Computed values

Crystal & Space group & System & Method & Remark & Result \\
\hline
GeSiN2 & Pna21 & temperature: 300 & DFT (r2SCAN) & - & phonon thermal conductivity κ$_{ph}$ in the direction where it is highest, from the Boltzmann equation with r2SCAN at 300 K 73.18 W/m·K; isotopically pure average lattice thermal conductivity at 300 K (r2SCAN, BTE) 59.80 W/m·K; Γ$_{4ph}$/Γ$_{total}$ of heat-carrying phonons at 300 K (r2SCAN, BTE) 4.3 %; phonon mean free path at 50% cumulative lattice thermal conductivity at 300 K (BTE, r2SCAN) 298.2 nm; a-axis lattice thermal conductivity at 300 K (r2SCAN, phonon BTE) 73.18 W/m·K; κ$_L$ along b at 300 K (r2SCAN, phonon BTE) 30.15 W/m·K \\
NaCuO$_2$ & Cmcm & - & r²SCAN+U & - & incompressibility 66 GPa \\
ZnGa2SnN4 & Pmn21 & temperature: 300 & DFT (r2SCAN) & - & c-axis lattice thermal conductivity at 300 K from the Boltzmann transport equation with r2SCAN 70.23 W/m·K \\
Bi$_2$SnTe$_4$ & R$\bar{3}$m & carriers: holes, per-atom: 0.1 & DFT (r2SCAN) & - & superconducting critical temperature T$_c$ at a hole concentration of 0.1 per atom in r2SCAN 3.5 K; T$_c$ (anisotropic, r2SCAN, 0.1 holes/atom) 3.7 K; λ (r2SCAN, 0.1 holes/atom) 0.73; logarithmic average frequency of the Eliashberg function α²F(ω) from r2SCAN with 0.1 doped holes per atom 8.1 meV \\
Be$_{16}$BC$_7$ & R$\bar{3}$m & - & DFT (r2SCAN) & - & theoretical band gap E$_g$ 0.00 eV \\
BeTiBO4 & Pnma & - & DFT (r2SCAN) & - & mean atomic volume 8.2 Å³/atom \\
K$_2$Hg$_2$CdS$_4$(100) & Pbcn & - & r²SCAN+rVV10 & - & VBM depth below vacuum 5.56 eV \\
Cu$_3$Co$_2$AlO$_6$ & P6$_3$/mcm & - & r²SCAN+U & - & G 78 GPa; Young's modulus of elasticity 206 GPa \\
Ti$_2$TaNbO$_8$ & P1 & double counting: following, bands: r2scan, kelvin: 600, wavelength: 633 & r²SCAN+DMFT at 600 K with no U on the anions & - & R(633 nm) from DMFT 14 %; DMFT absorption coefficient at 633 nm 6.1 per μm; E(α = 5 μm⁻¹) in DMFT (insulator) 1.1 eV; solar absorptance α$_s$ of the 200 nm insulating film (DMFT) 62 % \\
RbKSi$_6$As$_6$ & Pmc2$_1$ & - & hybrid DFT (HSE06) & - & theoretical band gap E$_g$ 1.98 eV \\
PbSn$_3$O$_8$ & P2 & carriers: both & HSE06 with spin-orbit coupling where it matters, over all directions & - & effective mass of electrons 0.20 m₀ \\
AgGaS2 & Pmc21 & bands: hse06, direction: fastest, kelvin: 300, field: 100, length: 50 & ensemble Monte Carlo (on r²SCAN's valleys corrected by HSE06) & - & maximum electron drift velocity 1.84 10⁷ cm/s; field E at which electron v$_d$ reaches 90% of v$_{max}$ 40 kV/cm; electron peak-velocity field 53 kV/cm; relative decrease in electron velocity between the peak-velocity field and twice that field 24 %; drift velocity of electrons in an electric field of 100 kV/cm 1.44 10⁷ cm/s; average energy per electron in an electric field of 100 kV/cm 0.723 eV \\
V2Co3Sn2 & I4/mmm & - & DFT (r2SCAN) & - & mass per unit volume 7.78 g/cc; energy relative to the most stable decomposition products 110 meV/atom; cohesive energy 4.27 eV/atom; total DOS at the Fermi energy 0.54 per eV per atom \\
BeGeN$_2$ & I$\bar{4}$2d & temperature: 300 & hybrid DFT (HSE06) & - & HSE06 lattice thermal conductivity κ$_{lat}$ in the c direction at 300 K from the phonon Boltzmann equation 91.70 W/m·K \\
SrPt$_4$P$_6$ & C2/c & - & DFT (r2SCAN) & - & incompressibility 154 GPa \\
triclinic AgF₆Mn & P1̄ & - & Boltzmann equation in r²SCAN+U & without scattering by spins & κ$_L$,max/κ$_L$,min (r2SCAN+U, 300 K) 1.8; smallest principal value of the r2SCAN+U lattice thermal conductivity tensor at 300 K 1.99 W/m·K; r2SCAN+U BTE lattice thermal conductivity κ$_{lat}$ at 300 K, averaged over x, y and z 2.96 W/m·K \\